Compound  Space group  System  Method  Remark  Electron work function [eV]
TaNbAgS4  -  V_Nb[0] center in a sheet, 28-atom cell  HSE06 hybrid DFT  doubtful  6.5
tetragonal Hf2TaNi(110)  No. 123  13.2 Å film  r2SCAN meta-GGA  -  4.2
monoclinic Y5HfN6(010)  No. 12  15.2 Å film  r²SCAN+D3(BJ)-ATM  -  2.5
tetragonal PdAu4Ag3(100)  No. 139  8.1 Å film  r²SCAN+SOC  -  4.7
hexagonal NbAu2(10-10)  No. 191  8.0 Å film  r²SCAN+SOC  -  5.3
Ba2LaO3  -  (001) film, about 12 Å thick (on the ordered crystal's own axes), with Ca for the outermost Ba  DFT-LDA  -  2.8
aluminium chloride (AlCl3)  -  Pb_Al center in a sheet, 1 in 8  DFT-LDA  -  6.9
Pd2AuSn4  R-3m  (0001) surface, 9.2 Å film  r2SCAN meta-GGA  -  4.2
orthorhombic Rh6Zn5B(001)  No. 71  18.4 Å film  r2SCAN meta-GGA  -  4.7
monoclinic Hf2Nb3TiC6(100)  No. 12  4.8 Å film  BEEF-vdW  -  3.8
orthorhombic barium cobaltite (BaCoO3)  No. 63  (100) facet, 11.4 Å film  vdW-DF-C09  doubtful  3.7
monoclinic V5Mo2(100)  No. 12  13.4 Å film  HSE06 hybrid DFT  -  3.9